compound & space group & system & method & result \\
\hline
orthorhombic GaIn₄P₄Sb & Imm2, #44 & (010) surface, 6.3 Å thick layer & DFT-PBEsol & E_surf 0.66 J/m² \\
1T-Te₂Zr & - & - & r2SCAN+rVV10 & density of electronic states g(E) within roughly 0.4 eV on either side of the Fermi level 0.253 states/eV per atom \\
CsRb3Ni2Bi4 & Amm2 & - & PET-OMat-S+D3(BJ) (machine-learned potential) & formation energy from the elements -0.16 eV per atom \\
tetragonal In₂Pd & I4/mcm, #140 & neutral In-on-Pd antisite defect (InPd), 24 atoms/cell & hybrid DFT (HSE06) & density of electronic states g(E) within roughly 0.4 eV on either side of the Fermi level 0.353 states/eV per atom \\